Simulation summary

r2SCAN meta-GGA gives Mn$_{3}$FeBC$_{3}$ (Pm) (remark: doubtful: the cell and its end members may not have kept one structure) an energy of mixing ΔE$_{mix}$ (reference states: Mn$_{3}$FeB$_{4}$ and Mn$_{3}$FeC$_{4}$, both in space group Pm) of -38.02 meV per atom.